{"formula": "rock-salt MgO with 1 Be for Mg in 16 formula units", "case": "(111) film at -2% biaxial strain, space group Cm", "xc": "HSE06 on r²SCAN+rVV10 geometries", "remark": "not checked against measurements", "computed band gap [eV]": 6.75}
{"formula": "SiH3N(CH3)2 adsorbate on Mo5Si3(110), Si-terminated", "xc": "detailed balance with unit sticking on rev-vdW-DF2", "remark": "this method missed its lab check on binding energies; some starts fell apart, so it may be short-lived", "log10 of the desorption rate constant in s⁻¹ (200 °C)": 1.9, "log10 of the desorption rate constant in s⁻¹ (300 °C)": 4.6, "log10 of the desorption rate constant in s⁻¹ (400 °C)": 6.5}
{"formula": "bare (110) surface of rutile TiO2", "case": "ligand transfer O* + SOCl2 → O-SOCl* + Cl*, which hands Cl to a top Ti atom (originally bonded to 5 O), 1.15 nm² supercell", "xc": "RPBE//r²SCAN+rVV10", "remark": "not checked against measurements; sensitive to the slab's thickness", "activation barrier (from the adsorbed state) [eV]": 0.46, "transition-state energy (relative to the separated reactants) [eV]": 0.75, "reverse barrier [eV]": 1.16, "overall barrier (largest rise from any state to a later one) [eV]": 0.75}
{"formula": "cyclo[C(CH2CH3)(SiCl2)CHCHCHCH] adsorbed on Ru/Si-terminated CsCl-type RuSi(110)", "xc": "rev-vdW-DF2", "remark": "this method missed its lab check", "formation energy (against CH4(g), SiH4(g), HCl(g) and H2(g)) [eV]": 3.30}
{"formula": "breaking of the P–O linkage by the HF2⁻ ion in water for phosphosilicate glass modeled as the PO(OH)2-OPO(OH)2 cluster", "case": "3 extra explicit H2O, [etchant] = 1 M, associative pathway", "xc": "ωB97M-V/C-PCM//B3LYP-D4", "remark": "this method missed its lab check; in ωB97M-V/SMD it lies below a neighboring minimum, so is no barrier from that side", "Gibbs energy of the second transition state relative to the separated reactants (H transfer, 25 °C) [kJ/mol]": 11.4}
{"formula": "wurtzite ZnO with Sr on 25% of the cation sites", "case": "stress-free, one quasi-random Zn36Sr12O48 cell, uniform polarization reversal through the layered hexagonal structure", "xc": "r²SCAN+rVV10", "volume per cation site (at the transition state) [Å³]": 26.30, "c/a ratio (at the transition state)": 1.335, "computed band gap (at the transition state) [eV]": 1.81}
{"formula": "Mo(C6H6)2 adsorbed on bare Ru(0001)", "case": "coverage 0.99 per nm², reacted: split into MoC12H10 (on Ru) and 2 × H (on Ru), 2 Mo-C and 2 C-H bonds opened", "xc": "r²SCAN+rVV10", "remark": "this method missed its lab check; other products may be lower", "reactive adsorption energy from the gas (negative if exothermic) [eV]": -3.95}
{"formula": "Nd-substituted m-phase Hf0.5Zr0.5O2 (P21/c) with a Nd cation fraction of 12.5% and a compensating O-vacancy fraction of 3.12%", "case": "fully relaxed, single Hf14Zr14Nd4O62 SQS", "xc": "HSE06 on r²SCAN+rVV10 geometries", "remark": "not checked against measurements; 4f levels left out", "highest filled level relative to the polar Pca21 phase's (aligned at the anions) [eV]": 0.00, "lowest empty level relative to the polar Pca21 phase's (aligned at the anions) [eV]": -0.04}
{"formula": "OH-containing amorphous SiO2 (OH/Si molar ratio 1/6, cell composition Si36O75H6)", "case": "reaction Si-O + HF → Si-F + H-O of one molecule with one Si-O bond, avg. over 3 typical bond sites", "xc": "rev-vdW-DF2 on r²SCAN+rVV10 geometries", "remark": "the same calculation in r2SCAN+rVV10 missed its lab check on reaction energies; the glass is a bond-switching model; at some sites the attacked bond doesn't fully break", "reaction energy (from the free gas and the empty glass, negative if favourable) [eV]": 0.04}
{"formula": "tungstia (WO3)", "sg": "P2_1/c", "case": "sulfur on the oxygen site (S_O), 4e Wyckoff site, 2 W neighbours, mean distance 1.97 Å", "xc": "r²SCAN", "distance from the S atom to its nearest neighbour, O (charge +6) [Å]": 1.56, "displacement of the S atom from the lattice site (charge +6) [Å]": 2.09, "distance from the S atom to its nearest neighbour, O (charge +4) [Å]": 1.64, "displacement of the S atom from the lattice site (charge +4) [Å]": 1.73, "distance from the S atom to its nearest neighbour, W (charge 0) [Å]": 2.17, "displacement of the S atom from the lattice site (charge 0) [Å]": 0.66}
{"formula": "amorphous Al2O3 film on a β-Ga2O3(-201) substrate", "case": "mean line of the regular O atoms inside the amorphous Al2O3 in a stack", "xc": "HSE06 ΔSCF", "remark": "one small model of the interface; the glass has partly ordered; includes this model's interface dipole", "core-level O 1s binding energy (from the valence band maximum of β-Ga2O3, calibrated to one measured line) [eV]": 527.76}
{"formula": "gas-phase fragmentation of RuF3(NH2)⁺ to F⁺ and neutral RuF2(NH2)", "xc": "ωB97M-V//ωB97X-D3(BJ)", "remark": "not checked against measurements; a ground state's spin is unsure", "dissociation energy at 0 K [eV]": 11.12}